DFT results

With DFT (r2SCAN), we obtain for WOs (P4/mmm) a shear elastic modulus of 169 GPa and a Young's modulus of elasticity of 438 GPa.
Calculations on LaN₂ (I4/mmm) with DFT (PBE) yield a mean atomic volume of 14.6 Å³ per atom.
Calculations on Mn₆Ir₂N (P4/mmm) with DFT (PBE) yield a total magnetic moment per atom of 0.00 μB per atom.
Experimentally, PbCl2 (PbCl2 type) has a formation enthalpy of -85.9 kcal/mol (298 K). Calculations on PbCl₂ (Fm-3m) with DFT (r2SCAN) yield a formation energy from the elements of -1.38 eV/atom.
With r2SCAN+rVV10, we obtain for Mn₂AsTe (I4/mmm) a density ρ of 5.02 g/cm^3, an energy above the convex hull of competing phases of 106 meV/atom and a cohesive energy of 3.53 eV/atom.
Calculations on CaFe4Ni8 (I4/mmm) with DFT (r2SCAN) yield a mean atomic volume of 12.2 Å³ per atom.
Calculations on Ir₂FeAl (P4/mmm) with DFT (r2SCAN) yield a maximum local magnetic moment of 3.42 μ_B, a magnetization of 0.96 T, a Fermi-level spin polarization magnitude of 49 % and a magnetic energy difference ΔE = E_other − E_FM (lowest-energy other order) of 8 meV per magnetic atom.
With DFT (r2SCAN), we obtain for Sc₂Ni₃GaSi₄ (Ibam) a compression modulus of 146 GPa.
Experimentally, CaFe2O4 (Pnma) has a formation enthalpy of -1476.5 kJ/mol, or -2.1862 eV/atom (298 K). Calculations on CaFe₂O₄ (Cmcm) with r2SCAN+U yield a formation energy from the elements of -2.17 eV/atom.
Calculations on K2MnSe4 (I-42d) with DFT (r2SCAN) yield a formation energy from the elements of -0.92 eV/atom.
With HSEsol, we obtain for K₂MgHgAs₂ (Ibam) a mean atomic volume of 26.4 Å³ per atom.
Calculations on Sc₃Mg (P6₃/mmc) with DFT (PBE) yield a total magnetic moment per atom of 0.21 μB per atom.
With DFT (r2SCAN), we obtain for TiFeRuGe (F-43m) a mean atomic volume of 12.9 Å³ per atom.
Calculations on Ca₂MnCrO₆ (P2₁/c) with DFT (r2SCAN) yield a maximum local magnetic moment of 2.36 μ_B, a magnetization of 0.11 T and a magnetic energy difference ΔE = E_other − E_FM (lowest-energy other order) of -54.1 meV per magnetic atom.
Calculations on Li₃Fe₂Cr₂O₈ (C2/m) with r2SCAN+U yield a density ρ of 4.25 g/cm^3 and an energy above the convex hull of competing phases of 77 meV/atom.
With DFT (r2SCAN), we obtain for YbMg₂B₆ (P6/mmm) a formation energy from the elements of -0.27 eV/atom.